Simulation summary

hydroxylated (101) face of α-cristobalite SiO2 with 4.9 OH nm⁻² present as single silanols, band of the Si-O stretch of OH bonded to Si (mixed with the bend of OH bonded to Si; motion of the slab's own bonds; the higher in wavenumber of 2 such; 5 modes per cell) at the reacting site before the step B-O-H* + HfCl4 → B-O-HfCl3* + HCl (earlier: BCl3 binds at O-H and loses Cl as HCl, then H2O replaces the grafted group's Cl with OH, releasing HCl (twice)), 1.6 nm² cell | PBEsol (remark: such values missed their lab check in r2SCAN+rVV10) | harmonic band position averaged over modes with intensities as weights: 945 1/cm
hydroxylated monoclinic ZrO2(001), with 7.5 bridging OH per nm², band of the bend of OH bonded to two Zr (the 2nd highest in wavenumber of 4 such; one mode per cell) at the reacting site before the step O-H* + SiMe3(NMe2) → O-SiMe3* + HNMe2, 1.1 nm² cell | r²SCAN+rVV10 (remark: such values missed their lab check in r2SCAN+rVV10) | vibrational frequency in the harmonic approximation: 694 1/cm | harmonic frequency ω of the deuterated analog (D for H): 532 1/cm
cubic ZnSe, complex formed by an In-for-Zn substitution and a N-for-Se substitution (In_Zn–N_Se), charge 0, C3v symmetry, local vibrational mode: the highest of 2, mainly a stretch of In-N | RPBE at r²SCAN's lattice | ω_harm (64-site cell, 1 k-point): 523 1/cm
(0001) face of beta-Si3N4 carrying 6.0 NH2 sites and 6.0 NH sites per nm², band of the rock of NH2 bonded to Si (mixed with the twist of NH2 bonded to Hf and Si; the higher in wavenumber of 2 such; one mode per cell) at the reacting site after the step N-H* + N-Hf(NH2)3* → (N)2Hf(NH2)2* + NH3 (earlier: HfCl4 binds at N-H and loses Cl as HCl, then NH3 replaces the grafted group's Cl with NH2, releasing HCl (three times)), 1.5 nm² cell | r²SCAN+rVV10 (remark: such values missed their lab check in r2SCAN+rVV10; the product may have lower forms) | vibrational frequency in the harmonic approximation: 952 1/cm
aminated monoclinic HfO2(001), with 3.8 bridging NH2 and 3.8 bridging OH per nm², band of the wag of NH2 bonded to two Hf (mixed with the twist of NH2 bonded to two Hf; 3 modes per cell) at the reacting site before the step N-H* + HfCl4 → N-HfCl3* + HCl, 1.1 nm² cell | r²SCAN+rVV10 (remark: such values missed their lab check in r2SCAN+rVV10) | harmonic band position averaged over modes with intensities as weights: 724 1/cm | harmonic frequency ω of the deuterated analog (D for H): 559 1/cm
bare Ir(111), band of the wag of CH2 bonded to C and Ir (mixed with the rock of CH3 bonded to C; one mode per cell) at the reacting site before the step Et* + H* → C2H6 (earlier: C2H6 dissociates at a bond to H), 1.0 nm² cell | rev-vdW-DF2 (remark: such values missed their lab check in r2SCAN+rVV10) | vibrational frequency in the harmonic approximation: 1125 1/cm
2H-WS2 in P63/mmc, Nb on W's site next to interstitial H, 2H polytype, at the measured lattice, charge 0, C2v symmetry, local vibrational mode: the highest of 5 | RPBE | vibrational frequency in the harmonic approximation: 1608 1/cm
zinc-blende GaP in F-43m, vacancy of P next to interstitial H, charge 0, C2v symmetry, local vibrational mode: the 2nd highest of 3, a bend or wag of H across its bonds to Ga and Ga | RPBE at r²SCAN's lattice (remark: the cell may be too small; may depend on the cell's size and k-points) | vibrational frequency in the harmonic approximation: 728 1/cm
hydroxylated α-Al2O3(0001), with 15.3 bridging OH per nm², band of the symmetric C-H stretch of CH3 bonded to N (2 modes per cell) at the reacting site before the step O-H* + O-SiMe2(NMe2)* → (O)2SiMe2* + HNMe2 (earlier: SiMe2(NMe2)2 binds at O-H and loses NMe2 as HNMe2), 1.4 nm² cell | r²SCAN+rVV10 (remark: such values missed their lab check in r2SCAN+rVV10) | harmonic band position averaged over modes with intensities as weights: 2940 1/cm | anharmonic vibrational frequency in the Morse approximation: 2804 1/cm | harmonic frequency ω of the deuterated analog (D for H): 2115 1/cm
AlN(10-10), with one NH2 on each top Al and one H on each top N, band of the N-H stretch of hydrogen-bonded NH bonded to three Al (one mode per cell) at the reacting site after the step N-H* + N-Hf(NH2)3* → (N)2Hf(NH2)2* + NH3 (earlier: HfCl4 binds at N-H and loses Cl as HCl, then NH3 replaces the grafted group's Cl with NH2, releasing HCl (three times)), 0.9 nm² cell | PBEsol (remark: the product may have lower forms) | vibrational frequency in the harmonic approximation: 2978 1/cm
wurtzite GaN in P63mc, Sc on Ga's site next to interstitial N, charge +2, Cs symmetry, local vibrational mode: the highest of 3, mainly a stretch of N-N | r2SCAN | vibrational frequency in the harmonic approximation: 1858 1/cm | harmonic vibrational frequency with the defect's ¹⁴N replaced by ¹⁵N: 1827 1/cm | harmonic frequency with ¹⁵N substituted for ¹⁴N at an N site 1.18 Å from the defect N atom: 1827 1/cm
GaSb-I, complex formed by a Si-for-Sb substitution and a Te-for-Sb substitution (Si_Sb–Te_Sb), charge 0, Cs symmetry, local vibrational mode: the 3rd highest of 3 | RPBE at r²SCAN's lattice | ω_harm (64-site cell, 1 k-point): 342 1/cm